Crystal & Symmetry & Method & Bulk modulus B$_0$ [GPa] \\
\hline
La2Mo2O7 & I41/a & r2SCAN+U & 183 \\